DFT results

| crystal | space group | theory | result |
|---|---|---|---|
| TlBiP2Se6 | P21/c | r2SCAN+rVV10 | 6s-projected electron count per Tl site in the occupied bands 1.9; occupied Tl 6s band center relative to the valence band maximum -3.98 eV; 6p-projected electron count per Tl site in the occupied bands 1.0; 6s-projected electron count per Bi site in the occupied bands 2.0; occupied Bi 6s band center relative to the valence band maximum -10.45 eV; 6p-projected electron count per Bi site in the occupied bands 2.3 |
| Cu-Au-Al compound Cu3Au4Al2 | C2/m | DFT-r2SCAN | 3d-projected electron count per Cu site in the occupied bands 9.8; normalized first moment of the occupied Cu 3d projected density of states about E_F -2.94 eV; 5d-projected electron count per Au site in the occupied bands 9.7; normalized first moment of the occupied Au 5d projected density of states about E_F -5.50 eV; 3p-projected electron count per Al site in the occupied bands 2.7; normalized first moment of the occupied Al 3p projected density of states about E_F -4.43 eV |
| sodium copper tin oxide NaCuSnO3 | Pnma | DFT-r2SCAN | 2p-projected electron count per O site in the occupied bands 5.1; occupied O 2p band center relative to the valence band maximum -4.10 eV |
| K3VSi2O7 | Cmcm | r2SCAN+U | 2p-projected electron count per O site in the occupied bands 5.2; occupied O 2p band center relative to the valence band maximum -3.81 eV |
| C16H20N8O8Zn | P-1 | r2SCAN+rVV10 | 3d-projected electron count per Zn site in the occupied bands 10; occupied Zn 3d band center relative to the valence band maximum -4.74 eV; 2p-projected electron count per C site in the occupied bands 2.5; occupied C 2p band center relative to the valence band maximum -5.78 eV; 2p-projected electron count per O site in the occupied bands 4.9; occupied O 2p band center relative to the valence band maximum -4.59 eV |
| La8C3N | P6_3mc | DFT-r2SCAN | 5d-projected electron count per La site in the occupied bands 2.0; normalized first moment of the occupied La 5d projected density of states about E_F -1.59 eV; 4f-projected electron count per La site in the occupied bands 0.2; normalized first moment of the occupied La 4f projected density of states about E_F -1.60 eV; 2p-projected electron count per C site in the occupied bands 3.0; normalized first moment of the occupied C 2p projected density of states about E_F -1.80 eV |
| costibite CoSbS | Pmn21 | DFT-r2SCAN | 3d-projected electron count per Co site in the occupied bands 7.9; normalized first moment of the occupied Co 3d projected density of states about E_F -2.11 eV; 5s-projected electron count per Sb site in the occupied bands 1.7; normalized first moment of the occupied Sb 5s projected density of states about E_F -9.79 eV; 5p-projected electron count per Sb site in the occupied bands 3.1; normalized first moment of the occupied Sb 5p projected density of states about E_F -4.05 eV |
| Sc-Rh-Pd compound Sc5RhPd2 | Pbam | DFT-r2SCAN | 3d-projected electron count per Sc site in the occupied bands 1.8; normalized first moment of the occupied Sc 3d projected density of states about E_F -1.89 eV; 4d-projected electron count per Rh site in the occupied bands 8.4; normalized first moment of the occupied Rh 4d projected density of states about E_F -2.97 eV; 4d-projected electron count per Pd site in the occupied bands 9.3; normalized first moment of the occupied Pd 4d projected density of states about E_F -3.65 eV |